{"formula": "gas-phase ion-pair formation e⁻ + AlCl2(dmp) → AlCl(dmp)⁺ + Cl⁻ + e⁻", "case": "dmp: 3-dimethylaminopropyl", "xc": "PBE0-D3(BJ)//ωB97X-D3(BJ)", "remark": "not checked against measurements", "thermochemical threshold at 0 K [eV]": 7.09}
{"formula": "gaseous NbCl5 in the saturated vapor over solid Nb2Cl10", "case": "crystalline molecular solid, P21/c symmetry, primitive-cell Z = 2", "xc": "r2SCAN+rVV10//rev-vdW-DF2", "remark": "the same calculation in rev-vdW-DF2 missed its lab check on differences between like compounds; melting and decomposition are ignored", "molar fraction at a saturation vapour pressure of 1 Torr": 1}
{"formula": "A-La2O3", "case": "v(O), charge -1, spin 1/2, on the O site with 6 La at a mean 2.73 Å, about C3v symmetry, nucleus: O with 4 La at 2.31 to 2.40 Å, 2.37 Å from the atom with the most spin, mean of 3 alike", "xc": "HSE06", "remark": "this charge is never the stable one; the defect's images may have set the spin's place", "isotropic hyperfine parameter a for ¹⁷O [MHz]": -1.17, "oxygen-17 anisotropic hyperfine constant b, defined by A∥ = a + 2b [MHz]": -3.12, "electric quadrupole interaction constant eQV_zz/h of O-17 [MHz]": 0.98, "η_Q": 0.57, "atomic spin population (Voronoi partitioning) [electrons]": 0.062, "net p-electron spin within the atom's projector augmented-wave sphere [electrons]": 0.011}
{"formula": "the second transition state in the aqueous oxidation of the Si-Ge bond of Si(GeH3)(OH)2-GeH3 (a cluster model of SiGe) by H2O2 with F⁻", "case": "3 further explicit waters, etchant at 1 mol/L, its parts already together, multistep oxidation; at this point: Si-Ge breaks", "xc": "ωB97M-V/SMD//B3LYP-D4", "remark": "the vibrations don't confirm a saddle", "Si(central)–Ge(leaving) Wiberg index": 0.20, "partial charge on the central Si from IAO population analysis [e]": 1.53, "IAO-derived partial atomic charge on the Ge being displaced [e]": -0.37}
{"formula": "pristine Cu(111)", "case": "C atom (in C6H15InN; bonded to 2 H and 2 C) of reacted (3-dimethylaminopropyl)dimethylindium (split into C6H15InN (on Cu) and CH3 (on Cu)), surface concentration Γ = 1.14 nm⁻²", "xc": "PBEsol ΔSCF on r2SCAN+rVV10 geometries", "remark": "its lab check passed, but had no case like this; other products may be lower", "Fermi-referenced C 1s XPS binding energy calibrated to a single measured peak [eV]": 284.65}
{"formula": "reduced-density amorphous InGaZnO4 (ρ = 4.75 g cm⁻³)", "case": "H atom (neighbours In at 1.80 Å (which has 4 O); nearest O at 2.76 and 2.79 Å) at interstitial H (charge -1; as H on metal; nearest metals In at 1.8 Å, Ga at 3.0 Å, Ga at 3.0 Å, In at 3.0 Å and Zn at 3.1 Å)", "xc": "r2SCAN", "remark": "such values missed their lab check, which had only other elements; a learned potential made the glass; usually not the lowest form at this charge", "C_Q(²H) [MHz]": 0.047, "asymmetry parameter η of the electric field gradient tensor": 0.08}
{"formula": "the gas-phase dissociative ionization e⁻ + InMe2(CH2Ph) → InMe(CH2Ph)⁺ + CH3 + 2 e⁻", "xc": "B2GP-PLYP-D3(BJ)//ωB97X-D3(BJ)", "remark": "not checked against measurements", "thermochemical threshold at 0 K [eV]": 8.30}
{"formula": "Si", "case": "Sc(i), charge +1, spin 1, about C3v symmetry, nucleus: Si with 4 Si at 2.34 to 2.45 Å and 1 Sc at 2.82 Å, 2.82 Å from the atom with the most spin, mean of 3 alike", "xc": "DD-PBE0 on HSE06 geometries", "remark": "the ground state is unsure", "atomic spin population (Voronoi partitioning) [electrons]": 0.099}
{"formula": "Si44N62H26 model of a-SiN:H with 20% hydrogen content", "case": "reaction Si-N + CH3OH → Si-OCH3 + H-N of one molecule with one Si-N bond, min. found across such bonds", "xc": "PBE0-D3(BJ) on r2SCAN+rVV10 geometries", "remark": "the same calculation in r2SCAN+rVV10 missed its lab check on reaction energies; the glass is a bond-switching model; includes a lasting rearrangement of the glass", "reaction energy relative to the gas-phase molecule and the pristine glass (negative = exothermic) [eV]": -1.40}
{"formula": "amorphous SiO2 surface bearing 4.1 OH groups per nm²", "case": "reaction Ru(PhEt)(Et-chd) → Ru(PhEt)* + Et-chd (Ru(PhEt)(Et-chd) = (1-ethyl-1,4-cyclohexadiene)(ethylbenzene)ruthenium) at a full inhibitor layer of trimethoxy(propyl)silane (bound by Si(nPr)(OMe)3 + H* → SiC5H13O2* + CH4O; 2.8 per nm²), less one molecule per cell,, 1.45 nm² surface unit cell", "xc": "rev-vdW-DF2//r2SCAN+rVV10", "remark": "not checked against measurements; one patch of a glass that a learned potential made; the slab has a lower form", "ΔE_r for non-interacting reactants going to non-interacting products [eV]": 2.82}
{"formula": "isolated neutral Be–K diatomic system", "case": "most stable electronic state found within the spin-unrestricted approach", "xc": "scalar-relativistic ωB97M-V", "remark": "unlike r2SCAN's", "N_α − N_β at R = 0.7 Å": 1, "N_α − N_β at R = 1.1 Å": 1, "N_α − N_β at R = 1.2 Å": 1, "N_α − N_β at R = 1.3 Å": 1, "N_α − N_β at R = 1.4 Å": 1, "N_α − N_β at R = 1.5 Å": 1}
{"formula": "a 6-atom Mo cluster on bare α-Al2O3(0001)", "case": "lowest form found, unreacted with the surface", "xc": "rev-vdW-DF2", "remark": "the same calculation in r2SCAN+rVV10 missed its lab check; the program warned about an electronic state", "ΔE for detaching one adatom to infinite separation on the surface [eV]": 3.66}